At the DFT-PBEsol level, BiSeCl (Pnma) shows a mean electron mass of 0.33 electron masses.
According to revTPSS, tetragonal PbLi2GeSe4 (I-42m) has a mean electron mass of 0.34 electron masses.
At the DFT (LDA) level, rhombohedral thallous oxide (R-3m) (remark: doubtful: the gap is so narrow that the bands may be inverted) shows a mean electron mass of 0.11 electron masses.
According to DFT-PBEsol, trigonal HfMgN2 (P3m1) (remark: doubtful) has a mean electron mass of 0.75 electron masses.
According to r2SCAN+D3(BJ), a sheet of NbSe2Cl2 (P-1) (1 layer) has a mean electron mass of 1.38 electron masses.
At the DFT-PBEsol level, orthorhombic Ca2Cs2H2ClF3 (Fmmm) shows a mean electron mass of 0.60 electron masses.
According to DFT-PBEsol, monoclinic ordered RbBe4As0.5P2.5 (P2/m) has a mean electron mass of 0.31 electron masses.
According to DFT-HSE06, trigonal ordered AlAs0.25Sb0.75 (P3m1) has a mean electron mass of 0.14 electron masses.
At the rVV10 level, ScBiTe3 (R3m) shows a mean electron mass of 0.85 electron masses.
According to r2SCAN+D3(BJ)-ATM, GaAlB2P4 (Cm) has a mean electron mass of 0.37 electron masses.
According to r2SCAN+rVV10, monoclinic SnTl2F2BrCl3 (C2) has a mean electron mass of 0.75 electron masses.
According to DFT-r2SCAN, monoclinic ZrLa2CaO6 (P2_1/c) has a mean electron mass of 2.01 electron masses.
According to DFT-r2SCAN, monoclinic Sn2SiTe3S (Cm) has a mean electron mass of 0.59 electron masses.
According to BEEF-vdW, trigonal Zn2BeSeTe2 (P3m1) has a mean electron mass of 0.13 electron masses.
According to DFT (LDA), a nanosheet of monoclinic ordered In0.75Ga0.25Te0.25Se0.75 (Pm) (1L nanosheet) has a mean electron mass of 0.16 electron masses.
At the HISS level, a nanosheet of monoclinic CrPS3Te (C2/m) (1L nanosheet) shows a mean electron mass of 0.36 electron masses.